Crystal & Symmetry & Functional & G [GPa] & Young's modulus [GPa] \\
\hline
CdIn4Sb4S & Cm, No. 8 & r2SCAN+rVV10 & 21 & 54 \\